Calculated properties

formula & space group & case & functional & remark & result \\
\hline
MoRh2Al3 & P4/mmm, #123 & - & DFT-HSE06 & without LO-TO splitting & highest Γ-point phonon frequency 423 cm-1 \\
KNaTeBr2Cl4 & C2, #5 & - & r2SCAN+D3(BJ)-ATM & - & me* 1.05 m_0 \\
Ni2AuAg & Fm-3m, #225 & with the lattice vectors of Ni2AuSn & r2SCAN+SOC & - & net magnetization 0.21 μ_B/atom \\
LaRu2RhB2 & Cmmm, #65 & - & PET-OMat-S (machine-learned potential) & - & bulk modulus 200 GPa \\
CrSn4 & Im-3m, #229 & - & DFT-PBEsol & - & near-Fermi-level density of states (DOS, window half-width ≈ 0.2 eV) 0.628 states/eV per atom; spin polarization near EF 34.51 %; VRH shear modulus G 35.00 GPa; polycrystalline Young's modulus (Hill) 87.99 GPa; C11 110.4 GPa; C12 35.35 GPa \\
ZrPt2Cu & I4/mmm, #139 & - & SevenNet-0 (machine-learned potential) & - & volume per atom 16.1 A^3/atom \\
CaAu2Al & R-3m, #166 & - & PET-OMAD-S (machine-learned potential) & - & volume per atom 20.9 A^3/atom \\
MgTiN2 & R-3m, #166 & biaxial ε∥ = +1%, (0001) plane & DFT-HSE06 & - & out-of-plane strain ε⊥ for the (0001) orientation -0.330 % \\
SrAlGaSe4 & Ama2, #40 & with the lattice vectors of BaAlGaSe4 & DFT-PBEsol & without LO-TO splitting & highest Γ-point phonon frequency 378 cm-1 \\
ZnGaN2 & P-4m2, #115 & - & DFT-HSE06 & - & volume per atom 11.7 A^3/atom \\
Sc2Te & P4/nmm, #129 & - & WC+SOC & - & near-Fermi-level density of states (DOS, window half-width ≈ 0.2 eV) 0.974 states/eV per atom \\
CuAl3P2Te2 & P-4m2, #115 & - & DFT-PBEsol & - & bulk modulus 71 GPa \\
Hf3Rh & Fm-3m, #225 & - & DFT-PBEsol & - & elastic-constant Debye temperature TD 217.6 K \\
InPS2Se2 & P1, #1 & - & N12 & doubtful: it includes the strain energy of another functional's geometry & ΔHf -0.28 eV per atom \\
TaAlB & Cmcm, #63 & - & DFT-r2SCAN & - & volume per atom 12.4 A^3/atom \\
NbCoCu4 & F-43m & - & DFT-PBEsol & - & near-Fermi-level density of states (DOS, window half-width ≈ 0.2 eV) 0.426 states/eV per atom; VRH shear modulus G 77.81 GPa; polycrystalline Young's modulus (Hill) 206.5 GPa; C11 322.6 GPa; C12 137.7 GPa; C44 69.32 GPa \\